Calculated properties

[HSEsol] La3TiAl2O9 (space group Cmmm, orthorhombic), neutral point defect V_{Al}, 30-atom cell: net magnetic moment of the simulation cell (spin only) = 1 Bohr magnetons, maximum local spin moment = 0.640 Bohr magnetons
[r2SCAN+D3(BJ)] ordered Mg0.5Zn0.5O (space group P-421m, tetragonal), neutral point defect V_{Zn} (site 1 of 2), 32-atom cell: net magnetic moment of the simulation cell (spin only) = 0.000 Bohr magnetons, maximum local spin moment = 0.457 Bohr magnetons
[GGA-PBEsol] ordered W0.75Mo0.25S0.5Se1.5 (space group P-6m2, hexagonal), neutral point defect Mo_{i}, 36-atom cell (remark: doubtful): net magnetic moment of the simulation cell (spin only) = 0.000 Bohr magnetons
[MS1] Sc4GeO8 (space group C2/m, monoclinic), neutral point defect V_{Sc} (4-fold site), 26-atom cell: net magnetic moment of the simulation cell (spin only) = 3 Bohr magnetons, maximum local spin moment = 0.719 Bohr magnetons
[r2SCAN+D3(BJ)-ATM] Zr2N2O (space group I4/mmm, tetragonal), neutral point defect Zr_{i}, 25-atom cell (remark: doubtful: the moment doesn't fit the electron count, so bands are partly filled on this k-mesh): net magnetic moment of the simulation cell (spin only) = 1.39 Bohr magnetons, maximum local spin moment = 0.413 Bohr magnetons
[GGA-PBEsol] BaAl2O4 (space group Ama2, orthorhombic), neutral point defect V_{Ba}, 42-atom cell: net magnetic moment of the simulation cell (spin only) = 1.997 Bohr magnetons, maximum local spin moment = 0.205 Bohr magnetons
[r²SCAN] Y6MoO12 (space group R-3, rhombohedral), point defect Hf_{Y}, 1 in 12: net magnetic moment of the simulation cell (spin only) = 1 Bohr magnetons
[AM05] orthorhombic BaSi2 (space group Pnma, orthorhombic), point defect Ti_{Si} (site 2 of 3), 1 in 16: net magnetic moment of the simulation cell (spin only) = 2.001 Bohr magnetons, maximum local spin moment = 1.018 Bohr magnetons
[vdW-DF-C09] cubic Ca2Sn, point defect P_{Sn}, 1 in 8 (remark: doubtful: the moment doesn't fit the electron count, so bands are partly filled on this k-mesh): net magnetic moment of the simulation cell (spin only) = 0.661 Bohr magnetons, maximum local spin moment = 0.051 Bohr magnetons
[GGA-PBEsol] ordered Mg0.125Zn0.875S0.5Se0.5 (space group P3m1, trigonal), neutral point defect Li_{i}, 48-atom cell (remark: doubtful): net magnetic moment of the simulation cell (spin only) = 0.369 Bohr magnetons, maximum local spin moment = 0.016 Bohr magnetons
[WC] Ba2LaTaO6 (space group R-3, rhombohedral), point defect Mn_{Ta}, 1 in 4: net magnetic moment of the simulation cell (spin only) = 2.001 Bohr magnetons, maximum local spin moment = 2.111 Bohr magnetons
[DFT-LDA] Sr2CaNAs (space group Imma), C substituting for As, 1 in 6: net magnetic moment of the simulation cell (spin only) = 0.926 Bohr magnetons, maximum local spin moment = 0.285 Bohr magnetons
[SOGGA] TlCoBiCl6 (space group P312, trigonal), point defect Br_{Cl}, 1 in 18: net magnetic moment of the simulation cell (spin only) = 9 Bohr magnetons, maximum local spin moment = 2.504 Bohr magnetons
[r²SCAN] Ba2Ta2O7 (space group C2/m, monoclinic), neutral point defect V_{Ta}, 33-atom cell: net magnetic moment of the simulation cell (spin only) = 1 Bohr magnetons, maximum local spin moment = 0.347 Bohr magnetons
[r2SCAN+rVV10] BaSn2F5I (space group Pmma, orthorhombic), neutral point defect V_{Ba}, 36-atom cell (remark: doubtful: the moment doesn't fit the electron count, so bands are partly filled on this k-mesh): net magnetic moment of the simulation cell (spin only) = 1.333 Bohr magnetons, maximum local spin moment = 0.236 Bohr magnetons
[GGA-PBEsol] CsBi2Br7 (space group P-1, triclinic), point defect Sn_{Bi} (site 2 of 2), 1 in 8: net magnetic moment of the simulation cell (spin only) = 1 Bohr magnetons, maximum local spin moment = 0.228 Bohr magnetons
[GGA-PBEsol] Ca2Nb2O7 (space group Fd-3m), Ru substituting for Ca, 1 in 8: net magnetic moment of the simulation cell (spin only) = 4 Bohr magnetons, maximum local spin moment = 2.276 Bohr magnetons
[PBEsol+SOC] Ge3N4 (space group I41/amd, tetragonal), point defect Mn_{Ge} (6-fold site), 1 in 12: net magnetic moment of the simulation cell (spin only) = 2.999 Bohr magnetons, maximum local spin moment = 2.779 Bohr magnetons, maximum absolute local orbital moment = 0.010 Bohr magnetons
[rev-vdW-DF2] SbTe (space group P-3m1, trigonal), point defect Ta_{Sb} (site 1 of 3), 1 in 18 (remark: doubtful: the moment doesn't fit the electron count, so bands are partly filled on this k-mesh): net magnetic moment of the simulation cell (spin only) = 1.886 Bohr magnetons, maximum local spin moment = 0.876 Bohr magnetons
[WC] Cd5B3O9Cl (space group Cm, monoclinic), neutral point defect V_{Cd} (next to 2 Cl and 4 O), 36-atom cell: net magnetic moment of the simulation cell (spin only) = 2 Bohr magnetons, maximum local spin moment = 0.158 Bohr magnetons
[GGA-PBEsol] LaCoSb2 (space group P4/nmm), neutral La vacancy, 32-atom cell (remark: doubtful): net magnetic moment of the simulation cell (spin only) = 5.683 Bohr magnetons
[GGA-PBEsol] ilmenite-type NiTiO3, point defect Ba_{Ti}, 1 in 8 (remark: not the ground state): net magnetic moment of the simulation cell (spin only) = 14 Bohr magnetons, maximum local spin moment = 1.492 Bohr magnetons
[r2SCAN+rVV10] Fe2ZnAl (space group P4/mmm, tetragonal), neutral point defect Zn_{Fe}, 32-atom cell (remark: doubtful): net magnetic moment of the simulation cell (spin only) = 36.29 Bohr magnetons
[r2SCAN+rVV10] Cs2K2HgAs2 (space group R-3m), neutral Hg-on-As antisite, 28-atom cell: net magnetic moment of the simulation cell (spin only) = 1 Bohr magnetons, maximum local spin moment = 0.065 Bohr magnetons